Computed values

Q: What does DFT-LDA give for a substitutional calcium impurity at the strontium site (Ca_{Sr}) (site 2 of 2) in Sr₂GeS₄ (space group P2₁/m) (1 in every 8 substituted) (remark: doubtful: it includes the strain energy of another functional's geometry)?
A: The ΔE_sub is 0.44 eV.

Q: What does r2SCAN meta-GGA give for a (10-10)-oriented ScOsGe surface (space group P-62m) (thickness t = 12.0 Å)?
A: The surface energy per unit area is 2.25 J/m2.

Task: estimate the TPSS result for SrAg2Si2 (space group I4/mmm).
Answer: mean density of states in a window of roughly ±0.4 eV centred on E_F 0.307 states/eV per atom

Q: What does r2SCAN meta-GGA give for a substitutional carbon impurity at the nitrogen site (C_{N}) (site 4 of 4) in Ta₄Nb₃N₇ (space group P-6m2) (14.3% C doping)?
A: The lattice parameter a is 2.958 Å, the c-axis lattice parameter is 20.12 Å, the average distance from the impurity site to the 6 nearest atoms is 2.219 Å and the ΔV_atom/V_atom is 0.783 %.

Task: estimate the DFT (PBEsol) result for VCu₂ (space group P6/mmm).
Answer: lowest zone-center optical phonon frequency (negative if imaginary) 78.92 cm⁻¹

Q: What does r2SCAN meta-GGA give for neutral antisite molybdenum on the phosphorus sublattice (Mo_{P}) (site 4 of 7) in Ta₂W₂Mo₃P₇ (space group P3m1) (56-atom simulation cell)?
A: The mean density of states in a window of roughly ±0.4 eV centred on E_F is 0.342 states/eV per atom.

Task: estimate the r2SCAN meta-GGA result for the (110) surface of RuCo2GeSi2 (space group P4mm) (6.1 Å film).
Answer: theoretical band gap 0.00 eV

Task: estimate the r2SCAN meta-GGA result for C substituting for Se (site 1 of 4) in TaSe2 (space group P-6m2) (1 in 32) (remark: doubtful: the cells may differ in a second way, such as a distortion that only some of them made, so their differences needn't come from the stated change).
Answer: mean density of states in a window of roughly ±0.4 eV centred on E_F 0.522 states/eV per atom